Computed values

r2SCAN meta-GGA run on Cd2(PO4)(OH) (P-1) finished: electron effective mass along a direction 22° from [001] = 0.46 m0, conduction-band effective mass normal to that direction = 0.41 m0
r²SCAN+rVV10 run on C5H11ClN4O (P21) finished: electron effective mass along the a axis = 1.1 m0, electron effective mass along b = 24 m0
r2SCAN meta-GGA run on YRuH5 (Immm) finished: electron effective mass along the a axis = 0.16 m0, electron effective mass along b = 4.8 m0, electron effective mass along the c axis = 12 m0
r²SCAN+rVV10 run on CsCuTeBr6 (C2) finished: electron mass 7° off the [10−1] direction = 2.6 m0, electron mass 3° off the [101] direction = 9.2 m0, electron effective mass along b = 28 m0
r²SCAN+rVV10 run on GdInI (P-3m1) finished: effective mass of electrons in the (001) plane = 0.50 m0
r²SCAN+rVV10 run on C11H11BrN2O2 (P21) finished: effective mass mn* for electrons 2° away from the a axis = 2.7 m0, me* at 2° from the ab-plane normal = 12 m0
r²SCAN+U run on MgMn6(PO4)6 (P1) finished: electron effective mass along [111] = 3.3 m0
r²SCAN+rVV10 run on C10H24N2O4 (C2/m) finished: electron effective mass along b = 3.9 m0, electron effective mass at 2° from the normal to the bc plane = 9.3 m0, electron effective mass along a direction 2° from [001] = 12 m0